- GeF4 adsorbed on α-cristobalite SiO2(101) with 4.9 single silanols per nm², coverage 0.61 per nm², reacted: split into GeOHF3 (with OH from the surface, unbound) and F (on Si), 1 Ge-F bond opened: HSE06-D3//r2SCAN+rVV10 (remark: the same calculation in r2SCAN+rVV10 missed its lab check; other products may be lower) reactive adsorption energy E_ads vs. gas-phase adsorbate (more negative = stronger binding) -0.92 eV
- AlCl3 adsorbed on bare monoclinic ZrO2(-111), coverage 0.75 per nm², reacted: split into AlCl2 (on O and Zr) and Cl (on Zr), 1 Al-Cl bond opened: r2SCAN+rVV10 (remark: not checked against measurements; counts from the monomer, though the vapour can be largely dimers; other products may be lower) reactive adsorption energy E_ads vs. gas-phase adsorbate (more negative = stronger binding) -3.55 eV
- OH adsorbed on GaN(0001), with OH on three in four of the top Ga atoms and H2O on the rest, coverage 0.95 per nm², reacted: OH2 (with H from the surface, unbound): r2SCAN+rVV10 (remark: not checked against measurements; the slab has an unscreened polarization field; the surface is metastable, as it has a lower form; other products may be lower) reactive adsorption energy E_ads vs. gas-phase adsorbate (more negative = stronger binding) -0.79 eV
- HCl adsorbed on bare Si0.5Ge0.5(100), with buckled dimers (p(2×2)), coverage 0.82 per nm², reacted: split into Cl (on Si) and H (on Ge), 1 Cl-H bond opened: r2SCAN+rVV10 (remark: this method missed its lab check; one random arrangement of the alloy; other products may be lower) reactive adsorption energy E_ads vs. gas-phase adsorbate (more negative = stronger binding) -2.45 eV
- S adatom on H-terminated Si(111) (one H per top-layer Si atom), coverage 0.87 per nm², reacted: SH (with H from the surface, on Si): rev-vdW-DF2//r2SCAN+rVV10 (remark: not checked against measurements; other products may be lower) reactive adsorption energy E_ads vs. gas-phase adsorbate (more negative = stronger binding) -3.83 eV
- AlMe3 adsorbed on bare amorphous Al2O3, coverage 0.90 per nm², reacted: split into AlC2H6 (on Al and O) and CH3 (on Al), 1 Al-C bond opened: r2SCAN+rVV10 (remark: not checked against measurements; one small patch, and a learned potential made the glass; counts from the monomer, though the vapour can be largely dimers; other products may be lower) reactive adsorption energy E_ads vs. gas-phase adsorbate (more negative = stronger binding) -3.16 eV
- HNMe2 adsorbed on hydroxylated anatase TiO2(001), with 4.7 terminal OH per nm², coverage 0.78 per nm², reacted: C2H8N (with H from the surface, unbound): rev-vdW-DF2//r2SCAN+rVV10 (remark: not checked against measurements; the real surface's reconstruction is left out; other products may be lower) reactive adsorption energy E_ads vs. gas-phase adsorbate (more negative = stronger binding) -1.37 eV
- H2S/amorphous HfO2 adsorption system with a bare substrate, coverage 0.84 per nm², reacted: split into SH (on Hf) and H (on O), 1 S-H bond opened: HSE06-D3//r2SCAN+rVV10 (remark: not checked against measurements; one small patch, and a learned potential made the glass; other products may be lower) reactive adsorption energy E_ads vs. gas-phase adsorbate (more negative = stronger binding) -2.24 eV
- NH adsorbed on β-Si3N4(0001) with 6.0 NH2 and 6.0 NH per nm², coverage 0.67 per nm², reacted: N2H3 (with NH2 from the surface, on Si): ωB97M-V//r2SCAN+rVV10 (remark: not checked against measurements; other products may be lower) reactive adsorption energy E_ads vs. gas-phase adsorbate (more negative = stronger binding) -2.61 eV
- acetylacetone (enol) adsorbed on bare β-Ga2O3(010), coverage 0.73 per nm², reacted: split into C5H7O2 (on Ga) and H (on O), 1 O-H bond opened: RPBE-D3//r2SCAN+rVV10 (remark: the surface is metastable, as it has a lower form; other products may be lower) reactive adsorption energy E_ads vs. gas-phase adsorbate (more negative = stronger binding) -2.52 eV